Computed values

Calculations on a neutral Pt monovacancy in Pt3SrZn2 [No. 191] with r2SCAN with the RPA's correction yield an energy of a vacancy of Pt with the RPA's correction of 1.88 eV.
With r2SCAN with the RPA's correction, we obtain for a neutral Pt monovacancy in Cu3Au-type CdPt3 an energy of a vacancy of Pt with the RPA's correction of 1.30 eV.